With DFT-r2SCAN, we obtain for Ca4ZnGa3 [Pmm2] an interband ε2 (3 eV) of 7.6 and an interband ε2 (5 eV) of 5.4.
Calculations on TaIr2 [C2/m] with DFT-r2SCAN yield an interband ε2 (3 eV) of 28 and an interband ε2 (5 eV) of 16.
With DFT-r2SCAN, we obtain for La2Pd4Zn3 [Cmce] an interband ε2 (3 eV) of 13 and an interband ε2 (5 eV) of 7.3.
Calculations on TaCo3 [I4/mmm] with DFT-r2SCAN yield an interband ε2 (0.5 eV) of 39, an interband ε2 (0.75 eV) of 44, an interband ε2 (1 eV) of 36, an interband ε2 (1.25 eV) of 33, an interband ε2 (1.5 eV) of 31 and an interband ε2 (2 eV) of 31.
With DFT-r2SCAN, we obtain for MgNi2Zn [P4/mmm] an interband ε2 (0.5 eV) of 98, an interband ε2 (0.75 eV) of 44, an interband ε2 (1 eV) of 32, an interband ε2 (1.25 eV) of 26, an interband ε2 (1.5 eV) of 21 and an interband ε2 (2 eV) of 13.
Calculations on Y3MgNi8 [R3m] with DFT-r2SCAN yield an interband ε2 (0.5 eV) of 92, an interband ε2 (0.75 eV) of 73, an interband ε2 (1 eV) of 44, an interband ε2 (1.25 eV) of 34, an interband ε2 (1.5 eV) of 31 and an interband ε2 (2 eV) of 19.
With DFT-r2SCAN, we obtain for WPd9Zn2 [P4/mmm] an interband ε2 (3 eV) of 18 and an interband ε2 (5 eV) of 5.9.
Calculations on NdTe [Fm-3m] with r2SCAN+rVV10 yield an interband ε2 (0.5 eV) of 2.6, an interband ε2 (0.75 eV) of 1.8, an interband ε2 (1 eV) of 1.3, an interband ε2 (1.25 eV) of 1.3, an interband ε2 (1.5 eV) of 1.3 and an interband ε2 (2 eV) of 1.6.
Calculations on Rh2CuSb [I4/mmm] with DFT-r2SCAN yield an interband ε2 (3 eV) of 10 and an interband ε2 (5 eV) of 6.4.
Calculations on YSc4S4 [C2/m] with DFT-r2SCAN yield an interband ε2 (0.5 eV) of 53, an interband ε2 (0.75 eV) of 37, an interband ε2 (1 eV) of 35, an interband ε2 (1.25 eV) of 34, an interband ε2 (1.5 eV) of 22 and an interband ε2 (2 eV) of 9.5.
Calculations on Mg2CuAg5 [Pbam] with DFT-r2SCAN yield an interband ε2 (0.5 eV) of 18, an interband ε2 (0.75 eV) of 5.2, an interband ε2 (1 eV) of 2.5, an interband ε2 (1.25 eV) of 1.4, an interband ε2 (1.5 eV) of 0.96 and an interband ε2 (2 eV) of 0.72.
Calculations on Y8C3Se4S [R-3m] with DFT-r2SCAN yield an interband ε2 (0.5 eV) of 9.4, an interband ε2 (0.75 eV) of 2.9, an interband ε2 (1 eV) of 1.4, an interband ε2 (1.25 eV) of 1.0, an interband ε2 (1.5 eV) of 0.98 and an interband ε2 (2 eV) of 6.1.
Calculations on Au6Zn2In [C2/m] with DFT-r2SCAN yield an interband ε2 (3 eV) of 5.4 and an interband ε2 (5 eV) of 4.1.
With DFT-r2SCAN, we obtain for Y5ZrRu6 [Immm] an interband ε2 (3 eV) of 10 and an interband ε2 (5 eV) of 11.
With DFT-r2SCAN, we obtain for CoPt [C2/m] an interband ε2 (0.5 eV) of 63, an interband ε2 (0.75 eV) of 54, an interband ε2 (1 eV) of 48, an interband ε2 (1.25 eV) of 44, an interband ε2 (1.5 eV) of 41 and an interband ε2 (2 eV) of 27.
With DFT-r2SCAN, we obtain for SrMg2Pd2 [I4/mmm] an interband ε2 (3 eV) of 4.9 and an interband ε2 (5 eV) of 3.0.
Calculations on NbMoB [Cmcm] with DFT-r2SCAN yield an interband ε2 (0.5 eV) of 53, an interband ε2 (0.75 eV) of 48, an interband ε2 (1 eV) of 41, an interband ε2 (1.25 eV) of 33, an interband ε2 (1.5 eV) of 30 and an interband ε2 (2 eV) of 26.
With DFT-r2SCAN, we obtain for RhZn6 [Cmmm] an interband ε2 (3 eV) of 19 and an interband ε2 (5 eV) of 7.3.
With DFT-r2SCAN, we obtain for Ni2Cu2Zn3 [Cmmm] an interband ε2 (0.5 eV) of 57, an interband ε2 (0.75 eV) of 27, an interband ε2 (1 eV) of 21, an interband ε2 (1.25 eV) of 19, an interband ε2 (1.5 eV) of 20 and an interband ε2 (2 eV) of 15.
With DFT-r2SCAN, we obtain for CaIrAl2 [Cmcm] an interband ε2 (0.5 eV) of 47, an interband ε2 (0.75 eV) of 34, an interband ε2 (1 eV) of 23, an interband ε2 (1.25 eV) of 21, an interband ε2 (1.5 eV) of 20 and an interband ε2 (2 eV) of 8.6.
Calculations on Ag2SnAsS4 [P1] with DFT-r2SCAN yield an interband ε2 (0.5 eV) of 18, an interband ε2 (0.75 eV) of 11, an interband ε2 (1 eV) of 5.9, an interband ε2 (1.25 eV) of 4.5, an interband ε2 (1.5 eV) of 4.0 and an interband ε2 (2 eV) of 5.6.
Calculations on Pd4Zn3Si [I4/mmm] with DFT-r2SCAN yield an interband ε2 (3 eV) of 7.8 and an interband ε2 (5 eV) of 6.7.
Calculations on ScMo2 [P6_3/mmc] with DFT-r2SCAN yield an interband ε2 (3 eV) of 19 and an interband ε2 (5 eV) of 13.
With DFT-r2SCAN, we obtain for Sc2Ru2Si2C [C2/m] an interband ε2 (0.5 eV) of 31, an interband ε2 (0.75 eV) of 28, an interband ε2 (1 eV) of 35, an interband ε2 (1.25 eV) of 27, an interband ε2 (1.5 eV) of 19 and an interband ε2 (2 eV) of 19.